Calculated properties

| Formula | Symmetry | Functional | Color coordinate L* | a* value | b* | Chroma in the CIE L*a*b* colour space |
|---|---|---|---|---|---|---|
| AlIr<sub>4</sub>Sc<sub>2</sub>Si<sub>3</sub> | #115 | r2SCAN | 74 | 3 | -2 | 4 |
| AgCuPt<sub>2</sub> | #160 | r2SCAN | 83 | 1 | 5 | 5 |
| Ba2PdGe6 | P-3m1 | r2SCAN | 76 | 1 | 3 | 3 |
| AlAuNbTi | #47 | r2SCAN | 76 | 2 | 5 | 5 |
| HfYZn<sub>17</sub> | #160 | r2SCAN | 81 | 2 | -3 | 4 |
| AgAlSrZn<sub>2</sub> | #44 | r2SCAN | 88 | -5 | 7 | 9 |
| AuBaIn | #189 | r2SCAN | 77 | 5 | 11 | 12 |
| Au2AgGa | P4/mmm | r2SCAN | 87 | 0.00 | 3 | 3 |
| ZrTaGaC | P-6m2 | r2SCAN | 75 | 1 | 0.00 | 1 |
| AsSbSc<sub>4</sub>Te<sub>2</sub> | #10 | r2SCAN | 65 | 0.00 | 1 | 1 |
| Y2Mg3Au9 | C222 | r2SCAN | 83 | -2 | 6 | 7 |
| TlAmS2 | R-3m | r2SCAN+rVV10 | 60 | -8 | 5 | 9 |